Computed values

Crystal & Symmetry & Case & Functional & Theoretical min. direct gap [eV] \\
\hline
ordered AlP₀.₅As₀.₅(112̄0) slab & R3m & slab thickness = 9.9 Å & HSEsol & 1.935 \\